DFT results

* Co<sub>2</sub>SnU<sub>2</sub> (P4/mbm), (100) slab, 3.6 Å thick: LDA (remark: doubtful: the run may have ended in a false, metastable or unconverged electronic or spin state) net moment 0.00 μB per atom
* BHf<sub>4</sub>N<sub>2</sub> (Cmcm), P dopant on a N site (P<sub>N</sub>), substituted fraction x = 1/12: BEEF-vdW density of states within about 0.4 eV of the Fermi level 0.388 states/eV per atom